Computed values

When P63/mmc BaNiO3(11-20) deposited on Fmmm Cs2P3(001) is calculated with r2SCAN+rVV10 with HSE06 band edges, the VBM of BaNiO3 relative to Cs2P3 is -2.67 eV and the CBM of BaNiO3 relative to Cs2P3 is -0.861 eV.
When Fm-3m NaCl(110)/P-43m Cu3VSe4(110), lattice match 2 is calculated with r2SCAN+rVV10, the work of separation is 0.622 J/m², the minimum distance across the interface d_min is 2.21 Å and the interface dipole Δ is -0.394 eV.
We ran r2SCAN+rVV10 on Pnma NiSi(111)/C2/m CuAl(001) and found that its work of separation is 3.40 J/m², its minimum distance across the interface d_min is 2.31 Å and its contact potential difference V_CPD is 0.0162 eV.
When P-3m1 TiSe2(0001)/Imma Zn2SnO4(101) [spinel (111)] is calculated with r2SCAN+rVV10, the minimum distance across the interface d_min is 2.29 Å and the interface dipole Δ is 0.399 eV.
We ran r2SCAN+rVV10 on Im-3m V(100)/I4/mmm Ba2ZrO4(001) (remark: this method failed a lab check: work of separation) and found that its work of separation is 1.50 J/m².
We ran r2SCAN+rVV10 with HSE06 band edges on C2/c SrAl4O7(110) on R-3m Ba2NF(01-12) and found that its VBM of SrAl4O7 relative to Ba2NF is -3.46 eV and its CBM of SrAl4O7 relative to Ba2NF is 0.296 eV.
When Fm-3m CaSe(100) deposited on F-43m AlP(110) is calculated with r2SCAN+rVV10 with HSE06 band edges, the VBM of CaSe relative to AlP is 0.00162 eV and the CBM of CaSe relative to AlP is 0.583 eV.
We ran r2SCAN+rVV10 on R-3m Sb2Te3(0001) on R-3m YOF(0001) and found that its work of separation is 0.235 J/m², its minimum distance across the interface d_min is 3.21 Å and its interface dipole Δ is 0.0888 eV.